Relaxed structures from a DFT study of C on O's site next to interstitial Na in SiO2 (P3221)

They can include metastable forms, forms that only their symmetry keeps from distorting, and reference structures, such as a clean host or a free molecule. Many lattices were held, and may come from another functional. Learned potentials proposed many of the starting structures, and made any amorphous part.

A supercell with the defect (1 C, 1 Na, 95 O and 48 Si atoms, net moment 1 μB), relaxed in HSE06:
145
Lattice="-12.2981 4.2602 0 -2.4596 -12.7805 0 7.3788 4.2602 10.8321" pbc="T T T"
Si -6.079 -1.994 0.016
Si -3.665 -6.299 0.054
Si -1.142 -2.029 0.064
O -4.701 -10.532 0.443
O -9.561 -1.783 0.64
O -7.084 2.525 0.602
O -2.242 -6.094 0.749
O -12.085 -6.039 0.703
O -7.161 -5.93 0.652
O -4.638 -1.741 0.697
O -11.97 2.363 0.716
O -2.218 -11.309 0.87
Si -1.283 0.972 0.865
O -9.6 -6.743 1.14
O -12.031 -2.484 1.125
O -7.101 -2.52 1.15
O -4.667 1.765 1.122
O -4.743 -6.828 1.163
O -2.192 -2.579 1.172
O -9.488 1.778 1.216
Si -11.042 -6.519 1.831
Si -6.185 -6.447 1.809
Si -8.555 -2.275 1.802
Si -3.634 -2.299 1.838
Si -6.124 1.998 1.781
Si -1.156 -6.56 1.86
Si -10.941 1.962 1.882
Na -4.822 -8.998 2.037
O -1.704 0.402 2.296
O -6.711 -7.852 2.433
O -4.178 -3.691 2.435
O -6.633 0.621 2.431
O -11.504 -7.915 2.478
O -1.562 -7.941 2.538
O -9.061 -3.652 2.469
O -11.394 0.572 2.548
O -6.051 3.112 2.947
O -10.94 -5.397 2.983
O -6.055 -5.392 3.001
O -1.07 -5.375 2.957
O -8.474 -1.152 2.96
O -3.556 -1.224 3.044
O 1.375 -1.137 3.003
O -3.346 -9.82 3.232
Si -7.609 -8.525 3.618
Si -10.003 -4.263 3.631
Si -5.08 -4.273 3.637
Si -0.136 -4.265 3.639
Si -7.544 -0.011 3.608
Si -2.579 -0.036 3.564
Si -9.988 4.27 3.648
Si -2.485 -8.628 3.715
O -1.055 -3.08 4.227
O -3.483 1.15 4.176
O -8.532 -7.404 4.285
O -3.415 -7.368 4.253
O -10.92 -3.109 4.275
O -6.012 -3.127 4.267
O -8.473 1.121 4.275
O 1.421 1.168 4.3
O -1.608 -0.572 4.734
O -4.127 3.621 4.69
O -9.076 -4.898 4.794
O -4.134 -4.897 4.775
O 0.721 -4.888 4.85
O -6.583 -0.622 4.753
O -9.047 3.626 4.793
O -1.456 -9.028 4.928
Si -8.534 -6.268 5.437
Si -3.56 -6.272 5.405
Si 1.285 -6.266 5.446
Si -6.078 -2 5.416
Si -1.105 -1.954 5.383
Si -8.533 2.247 5.431
Si -3.591 2.246 5.36
Si 1.356 2.283 5.466
O -7.043 -6.039 5.999
O -9.547 -1.711 6.048
O 0.347 -1.734 6.043
O -2.136 -5.967 6.096
O -4.625 -1.779 6.068
O 2.816 2.397 6.147
O -7.074 2.497 6.06
O -2.19 2.524 6.085
O -2.116 -2.426 6.544
O -4.632 1.737 6.494
O -4.585 -6.783 6.551
O 0.312 -6.781 6.625
O -7.099 -2.492 6.565
O 2.779 -2.51 6.609
O 0.3 1.781 6.586
O -7.006 5.998 6.645
Si -6.038 -6.507 7.176
Si -1.15 -6.512 7.247
Si -3.573 -2.252 7.195
Si -8.552 -2.231 7.202
Si 1.317 -2.24 7.227
Si -6.051 2.011 7.207
Si -1.159 2.017 7.213
Si 3.829 1.926 7.291
O 3.167 -7.862 7.825
O -3.979 -3.685 7.816
O -1.682 0.629 7.85
O -1.697 -7.876 7.898
O 0.772 -3.61 7.874
O -6.585 0.658 7.905
O -4.11 4.925 7.868
O 3.346 0.538 7.95
O -5.972 -5.343 8.293
O -5.955 3.149 8.349
O -1.085 -5.385 8.407
O 3.837 -5.384 8.373
O -3.554 -1.134 8.361
O 1.377 -1.127 8.396
O -1.094 3.117 8.395
O 3.891 3.037 8.457
Si -4.992 -4.244 8.939
Si 2.235 -8.466 9.004
Si -0.173 -4.219 9.025
Si -7.533 0.013 9.039
Si -2.644 0.033 8.996
Si -5.052 4.303 9.018
Si -0.169 4.26 9.043
Si 2.326 -0.015 9.069
O 1.108 -7.381 9.478
O -5.865 -3.005 9.471
O -3.583 1.181 9.624
O -1.103 -3.078 9.672
O 3.799 -3.14 9.708
O 1.411 1.163 9.674
O -6 5.446 9.659
O -1.124 5.386 9.691
O -4.175 -4.886 10.174
O 0.763 -4.846 10.2
O -6.633 -0.626 10.215
O -1.74 -0.577 10.186
O 0.771 3.646 10.207
O -4.133 3.678 10.189
O 3.186 -0.652 10.278
C 5.743 3.924 10.442
Si 1.159 -6.327 10.689
Si -6.078 -2.04 10.748
Si -1.227 -1.956 10.823
Si -3.64 2.277 10.814
Si -1.176 6.525 10.828
